Simulation summary

Q: What does DFT-r2SCAN give for Ra2BaZrO5 in Ima2?
A: The magnetic moment is 0.0 μB per atom.

Task: estimate the DFT-r2SCAN result for B₂CdO₄ in P6₃, hexagonal.
Answer: magnetic moment 0.0 μB per atom

Task: estimate the DFT-PBE result for Ba₂CaScSi₂ in P-4m2, tetragonal.
Answer: magnetic moment 0.0 μB per atom

Task: estimate the r2SCAN+rVV10 result for LiSb₂Te₃Th₄ in P6₃/mmc, hexagonal.
Answer: magnetic moment 0.0 μB per atom